Compound & Case & Theory & Remark & Result \\
\hline
CH3OH* → CH2OH* + H* on acac-precovered Rh(211) (1.7 acac/nm²) & 1.78 nm² cell, acac: acetylacetonate & harmonic transition-state theory on r²SCAN+rVV10//rev-vdW-DF2 & the same calculation in rev-vdW-DF2 missed its lab check on clean surfaces' barriers; the barrier may be too high, as the path starts above the reactants' lowest state; the slab's lower magnetic state isn't used & log10 of the forward rate constant in s⁻¹ (200 °C) 6.4; log10 of the forward rate constant in s⁻¹ (300 °C) 7.6; log10 of the forward rate constant in s⁻¹ (400 °C) 8.4; log10 of the backward rate constant in s⁻¹ (300 °C, per site at unit coverages) 4.9 \\
the reaction Ru(Me-amd)2(CO)2* + O* → Ru(Me-amd)(CO)2* + CH3NC(CH3)(O)NCH3* on Ru(0001) precovered with 7.5 O per nm² & 1.59 nm² cell, Me-amd: N,N'-dimethylacetamidinate & harmonic transition-state theory on r²SCAN+rVV10//rev-vdW-DF2 & the same calculation in rev-vdW-DF2 missed its lab check on clean surfaces' barriers; the barrier may be far too high, as the path may not begin at the reactant's lowest pose; the barrier may be too low, as DFT didn't follow the whole path; a lower path may have been missed; only an estimate, as no saddle converged; may be too fast, as any rise to the separated fragments isn't counted & log10 of the forward rate constant in s⁻¹ (200 °C, per site at unit coverages) -29.8; log10 of the forward rate constant in s⁻¹ (300 °C, per site at unit coverages) -21.6; log10 of the forward rate constant in s⁻¹ (400 °C, per site at unit coverages) -15.8 \\
reaction H2* → 2 H* on Ir(111) precovered with 2.5 Me-amd per nm² & 1.61 nm² cell, Me-amd: N,N'-dimethylacetamidinate & harmonic transition-state theory on rev-vdW-DF2 & this method missed its lab check on clean surfaces' barriers; the saddle is mainly another motion than the bond's breaking & log10 of the forward rate constant in s⁻¹ (200 °C) 9.9; log10 of the forward rate constant in s⁻¹ (300 °C) 10.3; log10 of the forward rate constant in s⁻¹ (400 °C) 10.6; log10 of the backward rate constant in s⁻¹ (300 °C, per site at unit coverages) 4.6; log10 of the reaction probability per collision from the gas (300 °C, if the layer doesn't block it) -2.3 \\
surface reaction HCHO_ads → CH2_ads + O_ads on Mo(110) with 1.7 × 10¹⁴ cm⁻² of preadsorbed C6H6 & cell cross-section 1.75 nm^2 & harmonic transition-state theory on r²SCAN+rVV10//rev-vdW-DF2 & the same calculation in rev-vdW-DF2 missed its lab check on clean surfaces' barriers & log10 of the forward rate constant in s⁻¹ (200 °C) 8.3; log10 of the forward rate constant in s⁻¹ (300 °C) 9.2; log10 of the forward rate constant in s⁻¹ (400 °C) 9.8; log10 of the backward rate constant in s⁻¹ (300 °C, per site at unit coverages) -7.1 \\